Calculated properties

When the (110) face of TiTaMo$_2$ [P4mm] (film thickness 6.7 Å) is calculated with HISS (remark: doubtful: it includes the strain energy of another functional's geometry), the specific surface energy is 2.9 J m-2.

We ran rVV10 on Sn$_2$PtSe$_6$ [P-31m] and found that its lowest zone-center optical phonon frequency (negative if imaginary) is 49.51 1/cm.

We ran GGA-PBEsol on a neutral missing selenium atom in Pd$_2$SnSe$_3$ [P-3] (supercell of 36 atoms) and found that its mean density of states in a window of roughly ±0.4 eV centred on E$_F$ is 0.452 states/eV per atom.

When Ta$_3$Mo$_2$Rh [P4/mmm] is calculated with r²SCAN, the formation energy is -0.3 eV/atom.

We ran BEEF-vdW on Ga$_4$P$_2$SbAs [Pm] and found that its aggregate compressional wave velocity V$_P$ is 4.887 km s⁻¹, its v$_t$ (polycrystal) is 2.897 km s⁻¹ and its θ$_D$ from elastic constants is 331.3 K.

When a lithium substitutional on magnesium (site 1 of 2) in Mg$_3$VO$_4$ [Cmmm] (1 out of 12) is calculated with HSE, the calculated maximum gap around the Fermi energy is 0.471 eV, the calculated energy of the lowest unoccupied state relative to the highest occupied state is 0.208 eV, the net spin magnetization integrated over the cell is 1 Bohr magnetons and the max. atomic spin moment m$_s$ is 2.347 Bohr magnetons.

When Cr substituting for Mn (site 1 of 3) in Li7Mn5O12 [P2/m] (1 in 10) is calculated with GGA-PBEsol, the mean density of states in a window of roughly ±0.4 eV centred on E$_F$ is 0.277 states/eV per atom, the near-E$_F$ spin polarization is -93.99 %, the net spin magnetization integrated over the cell is 25 Bohr magnetons and the max. atomic spin moment m$_s$ is 2.369 Bohr magnetons.

We ran HISS on a neutral missing selenium atom (next to 3 Ga) in a sheet of InGa$_3$Se$_3$S (supercell of 48 atoms) and found that its calculated maximum gap around the Fermi energy is 1.805 eV and its calculated energy of the lowest unoccupied state relative to the highest occupied state is 1.805 eV.